Simulation summary

formula, case, theory, remark, binding energy (positive if bound) relative to interstitial H 5.5 Å into the amorphous La2O3 (Fermi level at the CBM of amorphous La2O3) [eV]
oxygen vacancy with incorporated hydrogen near the interface between amorphous La₂O₃ and the amorphous SiO₂ beneath it, "in the amorphous La₂O₃, 2.4 Å away from interface 1", r²SCAN, one site in one model; a lower electronic state wasn't relaxed; includes a wider rearrangement of the stack; not checked against measurements, -0.08